Simulation summary

Formula & Symmetry & Method & Result \\
\hline
In4Ga4Sn & I4/mmm & r²SCAN & states at Fermi level with spin-orbit coupling 0.36 per eV per atom \\
La2W2N5H & Amm2 & r²SCAN & states at Fermi level with spin-orbit coupling 0.25 per eV per atom; cohesive energy with spin-orbit coupling 6.03 eV/atom \\
Ba3Ir3In & Cmcm & r²SCAN & states at Fermi level with spin-orbit coupling 0.51 per eV per atom \\
SbTe3 & P4/mmm & r²SCAN+rVV10 & states at Fermi level with spin-orbit coupling 0.56 per eV per atom \\